crystal; space group; system; functional; DOS within ~0.2 eV of EF [states/eV per atom]
RhRu5Ta6; -; (100) film, t_film ≈ 12 Å, surface ∥ parent {110}_tet, Co replacing the outermost Ru; r2SCAN meta-GGA; 0.844
rhombohedral GaMo2C; No. 160; (11-20) surface, film 7.5 angstroms in thickness; DFT (PBEsol); 0.702